compound; system; method; remark; result
clean TiN(100); reaction Hf(OiPr)4 → Hf(OiPr)3* + OiPr* (Hf(OiPr)4 = tetraisopropoxohafnium), in-plane cell area 1.78 nm²; r²SCAN+rVV10; -; "Hf–O separation at the saddle point for the bond that breaks 3.59 Å; minimum possible magnitude of the transition state's imaginary frequency 65 cm^-1"
amorphous WO3 with 4.1 OH per nm² (a model of tungsten's native oxide); reaction HfCp2Me2 → Hf(C5H5)2Me* + Me* (HfCp2Me2 = bis(cyclopentadienyl)dimethylhafnium), 1.46 nm² cell; r²SCAN+rVV10; one patch of a glass that a learned potential made; "Hf–O separation at the saddle point for the bond that forms 2.25 Å; C–W separation at the saddle point for the bond that forms 2.78 Å; Hf–C separation at the saddle point for the bond that breaks 2.44 Å; minimum possible magnitude of the transition state's imaginary frequency 72 cm^-1"